First-principles data

LDA gives monoclinic Ge2 I6 Mg1 (space group C2/m) a hole eff. mass (directional harmonic avg.) of 0.900 m_0.

PBE0 gives rock salt caesium fluoride a calculated lowest direct bandgap of 8.226 eV.